Calculated properties

1. ordered In0.5Ga0.5As [P3m1], Si(As) (next to 1 Ga and 3 In), substitution level 1/18: WC calculated gap between filled and empty levels 0.000 eV
2. Al3AsSb2 [Cm], neutral V(Al) (next to 1 As and 3 Sb), calculated in a cell of 30 atoms: PBE0 calculated gap between filled and empty levels 0.809 eV, net spin moment of the cell 1 μB, largest spin moment on one atom 0.225 μB